Computed values

With scalar-relativistic CCSD(T), we obtain for an isolated Ca⁰–Sn⁰ atom pair (lowest electronic state found, relative to the separate atoms) (remark: not checked against measurements) an interaction energy (0.3 Å apart) of 6800.4 eV, an interaction energy (0.35 Å apart) of 4585.7 eV, an interaction energy (0.4 Å apart) of 3221.6 eV, an interaction energy (0.45 Å apart) of 2339.9 eV, an interaction energy (0.5 Å apart) of 1750.5 eV and an interaction energy (0.6 Å apart) of 1018.1 eV. With scalar-relativistic PBE0, we obtain for an isolated Mg⁰–Ir⁰ atom pair (lowest electronic state found, relative to the separate atoms) (remark: not checked against measurements; lacks spin-orbit coupling, which matters here) an interaction energy (0.9 Å apart) of 168.8 eV, an interaction energy (1 Å apart) of 106.1 eV, an interaction energy (1.1 Å apart) of 66.97 eV, an interaction energy (1.2 Å apart) of 42.76 eV, an interaction energy (1.3 Å apart) of 27.57 eV and an interaction energy (1.4 Å apart) of 17.79 eV. With HSE06 on r2SCAN geometries, we obtain for an O atom (bonded to 3 In; 3.71 Å from the defect) at interstitial H (charge -1; as a hydroxyl; nearest metals In at 2.5 Å, In at 2.5 Å, In at 2.7 Å, Zn at 2.8 Å and Zn at 2.8 Å) in a-InGaZnO₄ (cooling rate 3 K/ps) (remark: such values missed their lab check; a learned potential made the glass; it may ionize in a larger cell; metals trap two of the electrons, and in HSE06 such forms are almost never as stable as charge +1; includes a lasting rearrangement of the glass) a quadrupole coupling C_Q of ¹⁷O of 3.58 MHz. Calculations on Bi substituting for Ga (Bi_Ga) in hexagonal gallium nitride (neutral, 1e20 defects/cm³) with r2SCAN + T-matrix and Boltzmann transport (remark: this method missed its lab check) yield a lattice thermal conductivity at 300 K (perpendicular to c) of 79.8 W/(m K) and a lattice thermal conductivity at 300 K (along c) of 79.1 W/(m K). Calculations on the first transition state in the aqueous cleavage of the Si-O bond of Si(OH)2-O in the ring Si(OH)2O(SiH2O)3 (a cluster model of SiO2) by HF2⁻ (3 further explicit waters, etchant at 1 mol/L, associative path; at this point: Si-F forms) with B3LYP-D4/C-PCM yield a Si-O distance (bond to the leaving group) of 1.642 Å, a magnitude of the imaginary frequency of 141 cm-1, a Si-F distance (forming bond) of 2.232 Å and an angle between the forming bond and the bond to the leaving group of 80 degrees. Calculations on one Sn atom on a free-standing octahedral (1T) HfSe₂ monolayer missing one Se atom from its upper face with RPBE on r2SCAN+rVV10 geometries (remark: the same calculation in r2SCAN+rVV10 missed its lab check) yield a binding energy (at its deepest site, against the free atom, positive if bound) of 2.34 eV, an energy relative to the free atom (at the transition state for passing through) of 0.82 eV, an energy relative to an adatom on the pristine sheet (at its deepest site) of -0.72 eV and an energy relative to an adatom on the pristine sheet (at the transition state for passing through) of 2.44 eV. With ωB97X-D3(BJ), we obtain for gaseous FeCl2(CO)2⁻ (quartet, anion of: dicarbonyldichloroiron) a zero-point energy of 0.444 eV, a lowest harmonic wavenumber of 47 cm-1 and a highest harmonic wavenumber of 2122 cm-1. Calculations on MoCl5 adsorbed on a full inhibitor layer of benzotriazole (bound by benzotriazole → C6H4N3* + ½ H2; 5.0 per nm²) on bare TiN(100) (1.78 nm² cell) with r2SCAN+rVV10 (remark: its electronic state is in doubt; the adsorbed precursor is ionized, so this holds only at about one per cell) yield a shortest distance from the molecule's Mo to an inhibitor's H of 3.20 Å, a height of the precursor's Mo above the undisturbed layer's top heavy atom of 3.2 Å and a net Bader charge of the adsorbed molecule of -0.62 e. With optB88-vdW//rev-vdW-DF2, we obtain for the reaction SiH3OC(CH3)(CHC(CH3)(O))* → SiH2OC(CH3)(CHC(CH3)(O))* + H* on Sc/Si-terminated ScSi(010) (axes c < a < b) (remark: the same calculation in rev-vdW-DF2 missed its lab check; it probably has a faster way to split) an energy of the transition state relative to the gas-phase reactant of -3.19 eV. Calculations on the Sr₅Ti₄O₁₃ member of the Ruddlesden-Popper homologous series ((001) film clamped to the lattice of SrRuO3, space group Cc, the ideal Ruddlesden-Popper cell's axes a ≤ b, single domain at 0 K and fixed strain) with GGA-PBEsol (remark: the same calculation in r2SCAN+rVV10 missed its lab check; functionals disagree on whether it's polar; the cell is polar, so this may be a frozen ferroelectric's response; its symmetry isn't settled) yield a permittivity between fields of ±1 MV/cm (normal to the film) of 48.8, a polarization induced by 1 MV/cm (normal to the film, in the stiffer sense) of 4.19 μC/cm² and an energy density stored at 1 MV/cm (normal to the film, in the stiffer sense) of 2.09 J/cm³. Calculations on gaseous CH2FCH2 (name: 2-fluoroethyl radical) with ωB97M-V//ωB97X-D3(BJ) (remark: not checked against measurements) yield a vertical ionization energy of 9.10 eV, an adiabatic ionization energy (the cation is rearranged) of 7.59 eV, a vertical electron affinity of 0.07 eV, an adiabatic electron affinity (the anion is in loosely held pieces) of 1.80 eV and an anion vertical detachment energy (the anion is in loosely held pieces) of 3.82 eV. With rev-vdW-DF2, we obtain for the CH₃NC(CH₃)NC/Cu(111) adsorption system (remark: this method missed its lab check) a formation energy (against CH4(g), NH3(g) and H2(g)) of 5.67 eV.